Simulation summary

r2SCAN run on monoclinic Lu₂ScZrP₄ (P2/m, monoclinic) finished: average distance from the Lu site to its 6 nearest neighbors = 2.730 Å
r2SCAN run on monoclinic LuAlO₃ (P2₁/m, monoclinic) finished: average distance from the Lu site to its 6 nearest neighbors = 2.233 Å
HSE06 run on monoclinic ordered Lu₂Se₂.₅S₀.₅ (Pm, monoclinic) finished: average distance from the Lu site to its 6 nearest neighbors = 2.817 Å
r2SCAN run on monoclinic LuScN₂ (C2/m, monoclinic) finished: average distance from the Lu site to its 6 nearest neighbors = 2.325 Å